Computed values

Formula  System  Method  Remark  Rising-edge energy at 0.25 Mb in the O K-edge absorption spectrum [eV]  E_centroid (O K-edge XAS, 528–548 eV) [eV]  E_peak (O K-edge XAS, peak 1 of 2) [eV]  Energy of the 2nd of 2 peaks in the O K-edge XANES [eV]
InGaZnO₄ in the amorphous state  O atom (neighbours Ga at 1.84 Å (which has 4 O), In at 2.06 Å (4 O), In at 2.22 Å (6 O); 2.46 Å from the defect) at an O vacancy (charge +2; the missing O was bonded to 2 In and 1 Ga; nearest metals Ga at 2.1 Å, In at 2.5 Å, In at 2.5 Å, Ga at 2.6 Å and Ga at 3.3 Å), 1 eV broadening, energy scale calibrated to ZnO's measured peak  r2SCAN with a full core hole  such values missed their lab check; a learned potential made the glass  531.62  538.14  535.4  540.4